Calculated properties

With r2SCAN+D3(BJ)-ATM, we obtain for MgHgS2 (space group Pmc21) a mean electronic relative permittivity of 5.474 and a long-wavelength refractive index (mean over directions) of 2.340.
With PBEsol, we obtain for Al4PAs2Sb (space group R3m) (remark: doubtful) a mean electronic relative permittivity of 10.01, a mean lattice thermal conductivity at 300 K of 25.88 W/(m K), a lattice thermal conductivity across the c axis at 300 K of 31.27 W/(m K), a lattice thermal conductivity along the c axis at 300 K of 15.09 W/(m K), a mean lattice thermal conductivity at 300 K with a single isotope of each element of 26.08 W/(m K) and a long-wavelength refractive index (mean over directions) of 3.163.
Calculations on BiSbOS2 (space group Ima2) with PBEsol (remark: doubtful) yield a mean electronic relative permittivity of 15.18 and a long-wavelength refractive index (mean over directions) of 3.897.
Calculations on Ca2Zr2PbGeO10 (space group P1) with EV93 yield a mean electronic relative permittivity of 4.323 and a long-wavelength refractive index (mean over directions) of 2.079.
With r2SCAN+D3(BJ), we obtain for SrMg2Zr2O7 (space group Imm2) (on the lattice of SrMg2Ti2O7) a mean electronic relative permittivity of 3.955 and a long-wavelength refractive index (mean over directions) of 1.989.
Calculations on Be2CuInTe4 (space group I-42m) with LDA (remark: doubtful) yield a mean electronic relative permittivity of 9.960 and a long-wavelength refractive index (mean over directions) of 3.156.
With PBEsol, we obtain for Zn2AsN3 (space group Cmc21) a mean electronic relative permittivity of 6.409 and a long-wavelength refractive index (mean over directions) of 2.531.
When CaNb2O6 (fersmite, Pbcn) is measured, the refractive index is 2.07 (single crystal, least principal value). Calculations on CaNb2O6 (space group C2/m) with r2SCAN yield a mean electronic relative permittivity of 3.962 and a long-wavelength refractive index (mean over directions) of 1.990.
With PBEsol, we obtain for Na4AuI2Cl (space group P2/m) a mean electronic relative permittivity of 3.906 and a long-wavelength refractive index (mean over directions) of 1.976.
With PBEsol, we obtain for Cs2Sr2PAs (space group P4mm) (remark: doubtful) a mean electronic relative permittivity of 6.267, a mean lattice thermal conductivity at 300 K of 0.868 W/(m K), a lattice thermal conductivity across the c axis at 300 K of 1.015 W/(m K), a lattice thermal conductivity along the c axis at 300 K of 0.574 W/(m K), a mean lattice thermal conductivity at 300 K with a single isotope of each element of 0.869 W/(m K) and a long-wavelength refractive index (mean over directions) of 2.503.
With PBEsol, we obtain for Li2BeSi (space group F-43m) (remark: doubtful) a mean electronic relative permittivity of 18.75 and a long-wavelength refractive index (mean over directions) of 4.330.
With r2SCAN+D3(BJ)-ATM, we obtain for BeZn3Se3Te (space group R3m) a mean electronic relative permittivity of 6.590 and a long-wavelength refractive index (mean over directions) of 2.567.